Benchmark for Cr2Al (I4/mmm)

Formation energy: calculated: r2SCAN -0.151 eV/atom | experiment: -32.7 kJ/mol, or -0.113 eV/atom (formation enthalpy, C11)
Density: calculated: r2SCAN 5.42 g/cm³ | experiment: 5.633 g/cm³ (X-ray)